{"formula": "reaction HCOOH* + Cl* → HCOO* + HCl* on Mo(110) precovered with 5.3 Cl per nm²", "case": "slab area 1.12 × 10⁻¹⁴ cm² per cell", "xc": "harmonic transition-state theory on r2SCAN+rVV10//rev-vdW-DF2", "remark": "the same calculation in rev-vdW-DF2 missed its lab check on clean surfaces' barriers; an adsorbed state may be short-lived; the layer rearranges into a higher form than its reference, and a lower one may exist; only an estimate, as no saddle converged", "log10 of the reverse reaction rate per site in s⁻¹ at unit coverages and 300 °C": 10.1}
{"formula": "the reaction HI* + O* → OH* + I* on Al-terminated Al3Ta(110)", "xc": "harmonic transition-state theory on optB88-vdW//rev-vdW-DF2", "remark": "the same calculation in rev-vdW-DF2 missed its lab check on barriers; the path may rise further; only an estimate, as no saddle converged", "log10 of the forward rate constant in s⁻¹ at 200 °C, per site at unit coverages": 13.0, "log10 of the forward rate constant in s⁻¹ at 300 °C, per site at unit coverages": 13.1, "log10 of the forward rate constant in s⁻¹ at 400 °C, per site at unit coverages": 13.1, "log10 of the reverse reaction rate per site in s⁻¹ at unit coverages and 300 °C": 3.3}
{"formula": "Si(OH)2F-NHSiH3 + H3PO4 reaction in water (Si–N bond breaking, silicon nitride cluster model)", "case": "microsolvated by 3 extra waters, 1 mol/L etchant, associative route", "xc": "r2SCAN-D4/SMD//B3LYP-D4", "remark": "this method missed its lab check; the change with temperature is unreliable; ωB97M-V's Si-N barriers are far below those from measured etch rates", "log10 of the pseudo-first-order Eyring rate constant per bond in s⁻¹ at 80 °C and 1 mol/L etchant": 7.2, "log10 of the pseudo-first-order Eyring rate constant per bond in s⁻¹ at 160 °C and 1 mol/L etchant": 6.3}
{"formula": "reaction Ru(cymene)(chd)(g) + 2 CH3CH2OH(g) → Ru(s) + C6H6(g) + 2 CH3CHO(g) + 5 C2H4(g)", "case": "chd: 1,3-cyclohexadiene, cymene: p-cymene", "xc": "rev-vdW-DF2", "remark": "this method missed its lab check, putting depositions too far uphill", "electronic contribution to the reaction energy [eV]": 4.02, "Gibbs free energy of reaction at 200 °C and 1 bar partial pressure of each gas [eV]": -0.58, "Gibbs free energy of reaction at 300 °C and 1 bar partial pressure of each gas [eV]": -1.43, "Gibbs free energy of reaction at 400 °C and 1 bar partial pressure of each gas [eV]": -2.26}
{"formula": "fluorinated monoclinic HfO2(-111), with 18.3 F per nm²", "case": "ligand transfer F* + AlCl(CH3)2 → CH3* + AlFCl(CH3), which hands CH3 to a top Hf atom (originally bonded to 5 F and 3 O), 1.31 nm² cell", "xc": "rev-vdW-DF2//r2SCAN+rVV10", "remark": "r2SCAN+rVV10 missed its lab check on barriers; a higher saddle may lie on the way; other bonds change too; the barrier may be largely the molecule's release from another site; the starting site has a lower form; the surface is metastable, as it has a lower form", "forward activation barrier starting from the adsorbed reactant [eV]": 1.10, "transition-state energy relative to the separated reactants [eV]": -0.06, "backward barrier from the adsorbed product state [eV]": 0.68, "max_(i<j) (Ej − Ei) along the reaction path, including desorption [eV]": 1.55}
{"formula": "Cl_O in amorphous Ga-Zn oxide (Ga:Zn = 1:5)", "case": "O site with Ga–O = 1.82 Å and Zn–O = 1.94, 2.07, 2.11 Å before defect formation, EF = E_CBM, chemical potentials from ½Cl2 and ½O2", "xc": "HSE", "remark": "a learned potential made the glass; not checked against measurements; one site in one model", "formation energy in charge state +1 [eV]": 2.39}
{"formula": "α-quartz SiO2", "case": "interstitial Si, charge +3, spin 1/2, about C1 symmetry, nucleus: Si with 3 O at 1.58 to 1.78 Å and 1 Si at 2.61 Å, part of the defect and with the most spin", "xc": "HSE", "remark": "this charge is never the stable one; the isotropic part lacks core polarization", "isotropic hyperfine constant a(²⁹Si) [MHz]": -1899, "anisotropic ²⁹Si hyperfine constant b (A∥ = a + 2b) [MHz]": -55.0}
{"formula": "reactant complex for gas-phase abstraction from Al(C2H5)3 by CH3 to give Al(CH3CH)(C2H5)2 and CH4", "case": "spin doublet", "xc": "PBE0-D3(BJ)//ωB97X-D3(BJ)", "remark": "not checked against measurements", "ΔH(298 K) relative to separated reactants [kJ mol⁻¹]": -31.2}
{"formula": "Si2H6 surface species on the mixed Ni–Si termination of NiSi(111) with cyclopentadienyl (Cp) preadsorbed at an areal density of 1.9 nm⁻²", "case": "slab area 1.54 × 10⁻¹⁴ cm² per cell", "xc": "r2SCAN+rVV10//rev-vdW-DF2", "remark": "the same calculation in rev-vdW-DF2 missed its lab check on clean surfaces", "E_ads (negative if bound) [eV]": -0.47}
{"formula": "the aqueous cleavage of the Si-O bond of Si(OSiH3)2(OCH3)-OSiH3 (a cluster model of SiO2) by water (helped by H3PO4)", "case": "3 further explicit waters, etchant at 1 mol/L, associative path", "xc": "PBE0-D3(BJ)/SMD//B3LYP-D4", "remark": "this method missed its lab check", "ΔG‡(25 °C, largest rise from reactants or any earlier minimum) [kJ mol⁻¹]": 100.8, "log10 of the pseudo-first-order Eyring rate constant per bond in s⁻¹ at 25 °C and 1 mol/L etchant": -4.9}
{"formula": "amorphous Al2O3 with 7.2 OH per nm²", "case": "Mo(CO)6 adsorbed on a full inhibitor layer of hexanethiol (bound by HexSH + OH* → C6H13S* + H2O; 4.5 per nm²), 1.11 nm² cell, gas at 10 Pa", "xc": "transition-state theory on HSE06-D3(BJ)//r2SCAN+rVV10", "remark": "not checked against measurements; one patch of a glass that a learned potential made; the slab has a lower form; with estimated vibrations", "lg θeq for molecular adsorption at 250 °C, with no reactions considered": -8.6}
{"formula": "LuNiGe3", "sg": "Cmmm", "case": "relaxed using the r2SCAN functional, c the shortest axis and b the longest", "xc": "r2SCAN + Boltzmann transport with a constant mean free path", "remark": "this method missed its lab check; the bands' parts of the mean Hall coefficient nearly cancel, so unequal scattering could change even its sign; so anisotropic that a polycrystal's value can lie far from the mean", "single-band carrier concentration at 295 K from the absolute value of the mean RH [×10²² cm⁻³]": 12.5, "Hall mobility per nanometre of carrier mean free path (T = 295 K) [cm² V⁻¹ s⁻¹]": 0.243}
{"formula": "acetic acid adsorbed on fluorinated wurtzite ZnO(10-10), with 11.9 F per nm²", "case": "non-dissociative adsorption, θ = 0.75 nm⁻²", "xc": "ωB97M-V//r2SCAN+rVV10", "remark": "not checked against measurements; the surface is metastable, as it has a lower form", "adsorption energy E_ads (negative = exothermic) [eV]": -1.28}
{"formula": "O vacancy close to the GaN(0001)/Al2O3 interface", "case": "1.1 Å into amorphous Al2O3 from interface 2 (N face, (000-1), of GaN), site bonded to 3 Al", "xc": "HISS", "remark": "one site in one model; a nearby site is lower; a lower state of another sort isn't counted; a lower structure may be missing; the same calculation in HSE06 missed its lab check", "ε(+2/+1) − E_VBM, GaN [eV]": 1.68}
{"formula": "hydrogen substituted on the oxygen site at the 180° domain wall on (010) in ferroelectric Pca2_1 Hf0.5Zr0.5O2", "case": "with the tetragonal pattern reversed and the polar layers in register, which is locally Pbca, cations ordered in planes that alternate along c, charge +1, defect at (0.25, 0.75, 0.25) of the non-polar parent's cell, 3-fold O site, one defect per 53 Å² of wall", "xc": "HSE06 on r2SCAN+rVV10 geometries", "remark": "not checked against measurements; uncorrected for its images' field, which can attract the wall", "E_bind (defect–wall, positive when attractive) [eV]": 0.001, "absolute energy difference between the two domains [eV]": 0.000}
{"formula": "SiHCl* on Si-terminated TiSi(210) (cell axes b < c < a)", "xc": "RPBE//rev-vdW-DF2", "remark": "the same calculation in rev-vdW-DF2 missed its lab check", "formation energy w.r.t. SiH4(g) + HCl(g) + H2(g) [eV]": -0.89}